Computed values

Crystal  Space group  Case  Theory  Remark  Result
Ti2NbHfO8  P1  neutral titanium interstitial (Ti_i), 36-atom cell, from the pure elements  MACE-MPA-0 (machine-learned potential)  -  formation energy 0.72 eV
WSSe  P3m1  2D sheet, 1 layer  HSE06@PBE  doubtful  ionization potential 6.01 eV
Sn2HfS5Se  Cm  -  PBE+D3(BJ)  -  calculated smallest direct gap 0.869 eV
SnGe  P3m1  gallium dopant on a tin site (GaSn) (site 3 of 4), 1 in 16  DFT (LDA)  doubtful  substitution energy -0.13 eV
W3Mo2Ru  Amm2  -  DFT-r2SCAN  -  volume 15.6 Å³/atom
ScSi2TaO8  I-4m2  antimony dopant on a silicon site (SbSi) (site 2 of 2), 1 in 6  DFT-PBE  -  calculated widest gap near the Fermi level 2.613 eV; calculated gap between filled and empty levels 0.127 eV
Be3MgO4  P3m1  -  SevenNet-l3i5 (machine-learned potential)  -  elastic constant C44 38.77 GPa
Au5Ag  -  (100) film, about 14 Å thick ({111} on the underlying cubic axes), with Zn for the outermost Au  DFT-PBEsol  -  work function 4.53 eV
BiSbSe3  R3m  sheet, 2 layers  LDA (VWN)  -  calculated smallest direct gap 0.375 eV
Ga2In2Se3Te  P3m1  manganese dopant on an indium site (MnIn) (site 1 of 2), 1 in 8  PW91  doubtful  net spin moment of the cell 4.035 μB
AlGaO3(11-20) slab  R3c  7.3 Å film  PBE+D3(BJ)  -  electron affinity 4.79 eV
Pt3NiS4  Pmmm  -  DFT-PBE  -  formation energy -0.39 eV/atom